| compound | symmetry | case | functional | result |
|---|---|---|---|---|
| Hf₃S₅Se | R3 | sheet, 3 layers thick | r2SCAN+D3(BJ) | CBM effective mass 0.45 m₀ |
| ordered TlBr₀.₅Cl₀.₅ | P4/mmm | - | TASK | calculated VBM–CBM gap 3.70 eV |
| ordered MgAl₁.₅In₀.₅S₄ | R3̄m | - | LDA | hole conductivity effective mass (directional harmonic mean) 1.177 m₀ |
| MgCuAl2 | Cmcm | Ni substituting for Cu, 12.5% Ni | PBE | lattice parameter a 3.988 Å; b-axis lattice constant 9.285 Å; length of lattice vector c 7.143 Å; avg. dopant–NN distance (9 neighbors) 2.560 Å; ΔV_atom/V_atom -0.599 % |